Calculated properties

[PET-OMAD-S (machine-learned potential)] (010) Al2GaAg3 surface (Pmmn, #59), 17.5 Å thick layer: surface energy per unit area = 1.09 J/m^2